First-principles data

Ga2LuLaO6 in C2/c, no. 15
functional: DFT-r2SCAN
calculated density: 6.68 g/cm³
energy of cohesion: 6.08 eV per atom

Ag2GeS3 in Cmc2_1, no. 36
functional: DFT-r2SCAN
calculated density: 4.76 g/cm³
energy above the convex hull of competing phases: 5 meV/atom
energy of cohesion: 3.38 eV per atom
expt.: density 4.828 g/cm³ (orthorhombic, calculated from lattice parameters, X-ray)

AuCu5Li6As2OCl2 in P4/mmm, no. 123, NM calculation
functional: DFT-r2SCAN
calculated density: 5.45 g/cm³
energy of cohesion: 3.53 eV per atom
electronic density of states at the Fermi level N(EF): 0.197 per eV per atom

TiSrBaF6 in C2/m, no. 12
functional: r2SCAN+U
calculated density: 4.34 g/cm³
energy above the convex hull of competing phases: 59 meV/atom